{"compound": "FeSi2", "space_group": "C2/m", "method": "r2SCAN meta-GGA", "volume dependence of the magnetic moment, ∂ln m/∂ln V": 13.4, "bulk modulus (K) [GPa]": 175, "experiment": "FeSi2 (Cmce): bulk modulus = 243.5 GPa"}
{"compound": "Cs3U2NpSe6", "space_group": "C2/m, #12", "method": "r2SCAN+rVV10", "volume per atom [Å3/atom]": 33.9}
{"compound": "Ba4AuZn", "space_group": "P4/mmm, #123", "method": "r2SCAN+rVV10", "D(EF) [per eV per atom]": 0.93}
{"compound": "ZrV2B2", "space_group": "I4/mmm, #139", "method": "r2SCAN meta-GGA", "⟨ε2^inter⟩ (800–2500 nm)": 29}